DFT results

We ran RPBE on O5VW (space group I4mm) and found that its electronic density of states near the Fermi level (within about 0.2 eV) is 0.303 states/eV per atom. When AsGa5NP3 (space group Cm) is calculated with DFT-PBE, the volume per atom is 19 Å^3/atom.